DFT results

We ran r2SCAN+rVV10 on the etch step (*O)3Si(OH) + HF(g) + NH3(g) → (*O)2SiF(OH) + *OH + NH3(g) (HF breaking the Si-O back bond, with NH3 as the proton's relay) on a-SiO₂ with 2.1 OSiMe3/nm² and 2.1 OH/nm² (reaction site: Si, initial bonds to O: 1.60, 1.61, 1.62 and 1.65 Å, bond broken: 1.61 Å, cell area: 1.45 nm²) (remark: this method missed its lab check on barriers; a lower path may exist; one patch of a glass that a learned potential made; one site of one small amorphous model) and found that its E(TS) − E(separated reactants) is 0.08 eV and its reverse activation barrier measured from an intermediate state is 0.16 eV.